crystal & symmetry & functional & remark & result & experiment \\
\hline
Ca$_5$Ag$_2$Au & I4/mcm & r2SCAN meta-GGA & - & per-atom electron population of the occupied Ag(4d) states 9.9; silver 4d band centre (filled states only, Fermi level at zero) -5.25 eV; per-atom electron population of the occupied Au(5d) states 9.9; gold 5d band centre (filled states only, Fermi level at zero) -4.46 eV & - \\
Hf2NbC3 & P-3m1 & r2SCAN meta-GGA & metallic, and in good metals electrons carry most of the heat & electronic part of the thermal conductivity at 300 K derived from the electrical resistivity via the W–F law 28 W m⁻¹ K⁻¹; bulk modulus divided by modulus of rigidity 1.29; longitudinal acoustic velocity 6.99 km s⁻¹; transverse acoustic velocity 4.31 km s⁻¹; average speed of sound 4.76 km s⁻¹; Debye temperature θ$_D$ 618 K; minimum lattice contribution to the thermal conductivity 1.7 W m⁻¹ K⁻¹ & - \\
BaInSn4 & F-43m & r2SCAN meta-GGA & - & reflectivity for light of wavelength 450 nm 76 %; reflectivity for light of wavelength 550 nm 73 %; reflectivity for light of wavelength 633 nm 76 %; reflectivity for light of wavelength 650 nm 75 % & - \\
Cs3Sc2USe6 & C2/m & r2SCAN+rVV10 & - & U-projected spin moment magnitude from a calculation with spin-orbit coupling 2.44 Bohr magnetons & - \\
Ca$_5$MgNi$_4$ & C2/m & r2SCAN meta-GGA & - & hyperbolic bandwidth 0.00 eV; average interband ε₂ between 800 and 2500 nm 27 & - \\
manganese distannide & I4/mcm & r2SCAN meta-GGA & - & maximum integrated spin magnetization within an atomic sphere 3.58 Bohr magnetons & ordered moment = 2.33 μB (for Mn) \\
V$_3$Fe & Fm$\bar{3}$m & r2SCAN meta-GGA & - & reflectivity for light of wavelength 450 nm 57 %; reflectivity for light of wavelength 550 nm 65 %; reflectivity for light of wavelength 633 nm 61 %; reflectivity for light of wavelength 650 nm 62 % & - \\
Ba$_3$AgO & C2/m & r2SCAN+rVV10 & metallic, and in good metals electrons carry most of the heat & bulk modulus divided by modulus of rigidity 3.73; longitudinal acoustic velocity 2.28 km s⁻¹; transverse acoustic velocity 1.02 km s⁻¹; average speed of sound 1.15 km s⁻¹; Debye temperature θ$_D$ 102 K; minimum lattice contribution to the thermal conductivity 0.21 W m⁻¹ K⁻¹ & - \\
rhombohedral holmium oxyfluoride & - & r2SCAN meta-GGA & - & minimum Ho–O interatomic distance 2.24 Å; minimum Ho–F interatomic distance 2.40 Å & - \\
Fe$_2$Co & P2$_1$/m & r2SCAN meta-GGA & - & V$_{zz}$(Co) 1.56 ×10²¹ V/m²; (V$_{xx}$ − V$_{yy}$)/V$_{zz}$ at the Co site 0.81; Co NQCC (absolute value) 15.9 MHz; position of the highest-frequency peak in the cobalt NQR spectrum 3.16 MHz & - \\
Zr$_3$Fe$_2$Si$_4$ & C2/m & r2SCAN meta-GGA & - & Zr 4d contribution to N(E$_F$) in states per eV per Zr atom 0.55; Fe 3d contribution to N(E$_F$) in states per eV per Fe atom 0.73; Si 3p contribution to N(E$_F$) in states per eV per Si atom 0.11 & - \\
Mg$_4$PdAg & P4/mmm & r2SCAN meta-GGA & - & Pd 4d contribution to N(E$_F$) in states per eV per Pd atom 0.12; Ag 4d contribution to N(E$_F$) in states per eV per Ag atom 0.022 & - \\